Computed values

Compound  Case  Method  Remark  ΔE vs. bulk rutile (P42/mnm) + free H$_{2}$O at 0 K [meV per cation]  E$_{rel}$ of the parent bulk (ref. bulk rutile, P42/mnm) [meV per cation]
freestanding (100)-oriented film of TiO$_{2}$ in the α-PbO$_{2}$ structure (Pbcn, 6 cation layers thick)  Miller indices referred to a 4.5 × 5.5 × 4.9 Å cell, 1 H$_{2}$O adsorbed per 27 Å² surface cell on each side  r2SCAN on r2SCAN+rVV10 geometries  not checked against measurements; these methods wrongly put other TiO2 phases below rutile  145.1  -19.5